{"compound": "Ta2O5", "space_group": "Cmmm", "system": "(010) surface, 13.0 Å film", "method": "vdW-DF", "remark": "doubtful: it includes the strain energy of another functional's geometry", "specific surface energy [J m-2]": 0.63}
{"compound": "hexagonal MgIn₅", "space_group": "P-62m, hexagonal", "system": "neutral B interstitial, 36-atom cell", "method": "r2SCAN", "electronic density of states near the Fermi level (within about 0.4 eV) [states/eV per atom]": 0.440}
{"compound": "beta-titanium trichloride", "space_group": "P6₃/mcm, hexagonal", "method": "r2SCAN+rVV10", "remark": "doubtful", "electronic density of states near the Fermi level (within about 0.4 eV) [states/eV per atom]": 0.383, "spin polarisation of the electronic states near the Fermi level [%]": 28.61}
{"compound": "monoclinic Mg₉Te₈S", "space_group": "Cm, monoclinic", "system": "close pair", "method": "LAK", "computed max. energy gap near E_F [eV]": 3.097, "computed highest occupied to lowest unoccupied eigenvalue gap [eV]": 3.097}